DFT results

r2SCAN+rVV10 run on bare alpha-Al2O3(0001), reaction Al(CF3COO)2* + CF3COOH(g) → Al(CF3COO)3* + H* (on O) at a top Al atom (originally bonded to 3 O), A = 1.37 nm² per surface cell (remark: not checked against measurements; a state may be metastable) finished: energy of reaction for ligand uptake = -2.41 eV
HSE06-D3(BJ)//r2SCAN+rVV10 run on α-AlF3(01-12) plus one AlF3 unit, reaction Al* + NH3(g) → Al(NH3)* at the added Al atom (originally bonded to 5 F), A = 1.92 nm² per surface cell (remark: not checked against measurements; a state may be metastable) finished: energy of reaction for ligand uptake = -1.09 eV
RPBE//r2SCAN+rVV10 run on NiCl2(10-14), reaction Ni(CH3)* + Cl* + CH4(g) → Ni(CH3)2* + HCl(g) at a top Ni atom (originally bonded to 5 Cl), 1.44 nm² cell (remark: not checked against measurements; another spin state is close in energy; includes a rearrangement of the surface; its electronic state is in doubt) finished: energy of reaction for ligand uptake = 0.99 eV
RPBE//r2SCAN+rVV10 run on fluorinated m-ZrO2(-111) with 18.0 F/nm², reaction ZrBr3* + F* + HBr(g) → ZrBr4* + HF(g) at a top Zr atom (originally bonded to already come out onto the surface, 6.4 Å from its site, and has 6 F), 1.33 nm² cell of a rebuilt version of the surface (remark: not checked against measurements; a state may be metastable; includes a rearrangement of the surface; the surface has many rebuilt forms, and lower ones may exist; the surface is metastable, as it has a lower form) finished: energy of reaction for ligand uptake = 0.66 eV
rev-vdW-DF2//r2SCAN+rVV10 run on InF3(01-12), reaction InCl* + F* + SiCl4(g) → InCl2* + SiFCl3(g) at a top In atom (originally bonded to 6 F), A = 1.17 nm² per surface cell (remark: not checked against measurements; a state may be metastable) finished: energy of reaction for ligand uptake = -0.52 eV
HSE06-D3(BJ)//r2SCAN+rVV10 run on HfF4 (amorphous), reaction HfI* + F* + HI(g) → HfI2* + HF(g) at a top Hf atom (originally bonded to 6 F), A = 1.39 nm² per surface cell (remark: not checked against measurements; one site of one small amorphous model) finished: energy of reaction for ligand uptake = 0.25 eV
rev-vdW-DF2//r2SCAN+rVV10 run on Pt(111) with an adatom, reaction PtCl2(NH3)* + NH3(g) → PtCl2(NH3)2* at the added Pt atom (originally bonded to 3 Pt), A = 1.67 nm² per surface cell (remark: not checked against measurements; a state may be metastable; its electronic state is in doubt; r2SCAN+rVV10's magnetism here may be an artefact) finished: energy of reaction for ligand uptake = -0.77 eV
r2SCAN+rVV10 run on HfF4(100), reaction Hf(HCOO)3* + F* + HCOOH(g) → Hf(HCOO)4* + HF(g) at a top Hf atom (originally bonded to 6 F), 1.52 nm² cell (remark: not checked against measurements; a state may be metastable) finished: energy of reaction for ligand uptake = 0.64 eV